rev-vdW-DF2 predicts that Ru3(CO)10(NO)2 in solid form (molecular solid, space group: P21/c, formula units per primitive cell: 4) (remark: the crystal wasn't fully relaxed) has a shortest intermolecular O···O distance of 2.90 Å and a shortest Ru···O contact between neighbouring molecules of 3.63 Å.